Computed values

[HSE06 hybrid DFT] MgCd2PbSSe3 (space group Pm), in the unit cell of MgCd2HgSSe3: average nearest-neighbor distance = 2.535 Å, mean distance between the lead site and the 4 closest atoms = 2.790 Å
[HSE06 hybrid DFT] NaAuBaTeSe (space group P2): computed bandgap = 2.73 eV
[r2SCAN meta-GGA] HfV5 (space group Cmmm): cell volume per atom = 14.7 Å³/atom
[MACE-MPA-0 (machine-learned potential)] Cu3S2 (space group R32), on the lattice of Pd3S2 (remark: without LO-TO splitting): top zone-centre optical mode = 234 1/cm